## gas-phase reaction MoCp(CO)2(NO) → Mo(CO)2(NO) + Cp
ωB97M-V//PBE0-D3(BJ) results
remark: not checked against measurements; unsure, as CCSD(T) disagrees
298 K enthalpy of reaction: 503.0 kJ/mol

## the 180° domain wall on (10-10) in wurtzite InN, the zigzag inversion boundary IDB*, at +2% biaxial strain across the polar axis
r²SCAN+rVV10 results
remark: not checked against measurements; one structure has almost no gap; small changes of the gap are unreliable
calculated electronic band gap (of a single domain, on the supercell's k-mesh): 0.12 eV
calculated electronic band gap (with the walls, on the supercell's k-mesh): 0.01 eV
valence band maximum referenced to the monodomain VBM: 0.08 eV
conduction band edge energy referenced to the single-domain conduction band edge: -0.03 eV

## H2O2-induced oxidation in water of the Si–Ge linkage in a Si(GeH3)F2–GeH3 cluster representing SiGe, 3 additional explicit water molecules, 1 M etchant, stepwise oxidation
PBE0-D3(BJ)/SMD//B3LYP-D4 results
remark: this method missed its lab check; ωB97M-V's barriers for Ge and SiGe are far above those from measured etch rates
Δ‡G at 25 °C (greatest increase from the reactants or any preceding local minimum): 59.1 kJ/mol
log10 of the per-bond transition state theory rate in s⁻¹ at 25 °C in 1 M etchant: 2.4

## pyridine adsorbed on Si(110), with one H on each top Si atom, associative (non-dissociative) adsorption at 0.80 nm⁻²
RPBE-D3//r²SCAN+rVV10 results
remark: not checked against measurements
binding energy to the surface (negative if bound): -0.34 eV